Compound & Symmetry & System & Theory & Remark & Result & measured \\
\hline
cubic Mg$_3$Y & Pm-3m, cubic & - & optB88-vdW & - & DOS near E$_F$ (about ±0.2 eV) 0.919 states/eV per atom; average v$_F$ 4.414 10⁵ m/s & - \\
rhombohedral Au$_2$SnSb & R-3m, rhombohedral & - & r2SCAN meta-GGA & - & DOS near E$_F$ (about ±0.2 eV) 0.450 states/eV per atom; average v$_F$ 10.34 10⁵ m/s & - \\
monoclinic Au$_2$AgCuIn$_2$ & C2, monoclinic & - & r2SCAN meta-GGA & - & DOS near E$_F$ (about ±0.2 eV) 0.246 states/eV per atom & - \\
Sc3C & R-3c & - & HSE06 hybrid DFT & - & DOS near E$_F$ (about ±0.2 eV) 1.035 states/eV per atom & - \\
Sc2MnAuC & P4/mmm & at 6 GPa & AM05 & not the ground state & DOS near E$_F$ (about ±0.2 eV) 0.781 states/eV per atom; spin polarization around the Fermi energy -30.89 %; largest atomic spin magnetic moment 2.278 μ_B & - \\
hexagonal LuIr & P6$_3$/mmc, hexagonal & - & HSE06 hybrid DFT & - & DOS near E$_F$ (about ±0.2 eV) 0.503 states/eV per atom; average v$_F$ 3.607 10⁵ m/s & - \\
BaPdSbO6 & P312, #149 & - & rev-vdW-DF2 & - & DOS near E$_F$ (about ±0.2 eV) 0.846 states/eV per atom & - \\
ScCoFeGe2 & I-4m2 & - & r2SCAN meta-GGA & - & DOS near E$_F$ (about ±0.2 eV) 0.514 states/eV per atom & - \\
monoclinic V$_2$Al$_3$ & C2/m, monoclinic & - & HSE06 hybrid DFT & - & DOS near E$_F$ (about ±0.2 eV) 0.223 states/eV per atom; modulus of rigidity (Hill average) 99.75 GPa; Hill-averaged Young's modulus 242.1 GPa; ν (Hill average) 0.214; polycrystalline longitudinal sound velocity 8.017 km/s; transverse acoustic velocity v$_T$ in polycrystalline form 4.838 km/s & - \\
rhombohedral V$_4$Cr & R-3m, rhombohedral & under 12 GPa pressure & r2SCAN meta-GGA & - & DOS near E$_F$ (about ±0.2 eV) 1.252 states/eV per atom & - \\
tetragonal AuPt$_3$ & I4/mmm, tetragonal & - & BEEF-vdW & - & DOS near E$_F$ (about ±0.2 eV) 1.486 states/eV per atom; average v$_F$ 2.832 10⁵ m/s & - \\
rhombohedral ScInC & R-3m, rhombohedral & in the ScInO lattice & WC & - & DOS near E$_F$ (about ±0.2 eV) 0.474 states/eV per atom & - \\
Y2Ni2Al & Immm & - & PBEsol+SOC & - & DOS near E$_F$ (about ±0.2 eV) 0.742 states/eV per atom & - \\
Hf3Sn & Pm-3n & - & r2SCAN meta-GGA & - & DOS near E$_F$ (about ±0.2 eV) 1.147 states/eV per atom & - \\
Zn2AgB & R3m & - & DFT (PBEsol) & - & DOS near E$_F$ (about ±0.2 eV) 0.209 states/eV per atom; average v$_F$ 9.244 10⁵ m/s; Drude plasma energy ħω_p averaged over directions 7.405 eV; Drude ħω_p (ab-plane component) 7.879 eV; c-axis Drude plasma frequency 6.350 eV; ⟨ρλ⟩ (orientational average) 10.31 10⁻¹⁶ Ω m² & - \\
tetragonal LaAu$_4$ & I4/mmm, tetragonal & - & vdW-DF-cx & - & DOS near E$_F$ (about ±0.2 eV) 0.345 states/eV per atom & - \\
hexagonal AlB$_2$ (aluminum diboride) & P6/mmm, hexagonal & +1% [0001] uniaxial strain, lateral dimensions fixed & HSE06 hybrid DFT & - & DOS near E$_F$ (about ±0.2 eV) 0.110 states/eV per atom; total energy per atom referenced to zero strain 0.956 meV atom⁻¹; tension-positive uniaxial stress 3.626 GPa & - \\
orthorhombic WSi$_2$C$_3$ & Imm2, orthorhombic & +0.75% uniaxial deformation along [001] & r2SCAN meta-GGA & - & DOS near E$_F$ (about ±0.2 eV) 0.368 states/eV per atom; total energy per atom referenced to zero strain 0.519 meV atom⁻¹; tension-positive uniaxial stress 1.878 GPa & - \\
cubic CrCu$_3$ & Pm-3m, cubic & - & rMGGAC & not the ground state & DOS near E$_F$ (about ±0.2 eV) 0.398 states/eV per atom; average v$_F$ 5.582 10⁵ m/s; spin polarization around the Fermi energy -16.42 %; largest atomic spin magnetic moment 3.752 μ_B & - \\
cubic Y$_2$ZnIn & Fm-3m, cubic & ε$_{biax}$ = +1% in the (110) plane & DFT-LDA & - & DOS near E$_F$ (about ±0.2 eV) 0.774 states/eV per atom; average v$_F$ 3.087 10⁵ m/s & - \\
orthorhombic Cu$_3$RhAl$_4$ & Cmmm, orthorhombic & - & HSE06 hybrid DFT & - & DOS near E$_F$ (about ±0.2 eV) 0.162 states/eV per atom & - \\
tetragonal YHfAu$_4$ & P4/mmm, tetragonal & - & HSE06 hybrid DFT & - & DOS near E$_F$ (about ±0.2 eV) 0.197 states/eV per atom & - \\
YPd6Zn & P4/mmm & - & DFT (PBEsol) & - & DOS near E$_F$ (about ±0.2 eV) 0.961 states/eV per atom; modulus of rigidity (Hill average) 48.62 GPa; Hill-averaged Young's modulus 132.5 GPa; elastic stiffness c11 195.0 GPa; elastic stiffness c12 136.5 GPa; elastic stiffness c13 147.9 GPa & - \\
monoclinic HfNbTi$_2$N$_2$ & Pm, monoclinic & in the HfZrTi$_2$N$_2$ lattice & r2SCAN meta-GGA & - & DOS near E$_F$ (about ±0.2 eV) 0.459 states/eV per atom; Drude plasma energy ħω_p averaged over directions 3.291 eV; ⟨ρλ⟩ (orientational average) 17.56 10⁻¹⁶ Ω m² & - \\
rhombohedral SnSiC$_3$ & R-3m, rhombohedral & in the GeSiC$_3$ lattice & SCAN & - & DOS near E$_F$ (about ±0.2 eV) 0.110 states/eV per atom & - \\
orthorhombic IrPtAl$_2$ & Cmme, orthorhombic & in the IrCuAl$_2$ lattice & LDA (VWN) & - & DOS near E$_F$ (about ±0.2 eV) 0.428 states/eV per atom & - \\
tetragonal Zr$_3$ScAu$_4$ & I4mm, tetragonal & - & r2SCAN meta-GGA & - & DOS near E$_F$ (about ±0.2 eV) 0.574 states/eV per atom & - \\
cubic HfPtNiZn & F-43m, cubic & - & r2SCAN meta-GGA & - & DOS near E$_F$ (about ±0.2 eV) 0.529 states/eV per atom; average v$_F$ 5.478 10⁵ m/s & - \\
Au (gold) & - & +2% uniaxial deformation along [110] & revTPSS & - & DOS near E$_F$ (about ±0.2 eV) 0.284 states/eV per atom; average v$_F$ 13.47 10⁵ m/s; Drude plasma energy ħω_p averaged over directions 8.858 eV; ⟨ρλ⟩ (orientational average) 8.566 10⁻¹⁶ Ω m² & unstrained Au (Fm-3m): plasma energy 9.02 eV (Drude fit to measurements, epsilon infinity taken as 1) \\
cubic AgCu & Pm-3m, cubic & - & PBEsol+SOC & - & DOS near E$_F$ (about ±0.2 eV) 0.314 states/eV per atom & - \\
tetragonal V$_2$WRh & P4/mmm, tetragonal & - & BLYP & - & DOS near E$_F$ (about ±0.2 eV) 1.202 states/eV per atom & - \\
hexagonal Hf$_2$GeN & P6$_3$/mmc, hexagonal & ε$_{biax}$ = +2.4% in the (0001) plane & rev-vdW-DF2 & - & DOS near E$_F$ (about ±0.2 eV) 0.402 states/eV per atom; mean biaxial stress (tension positive) 4.428 GPa & - \\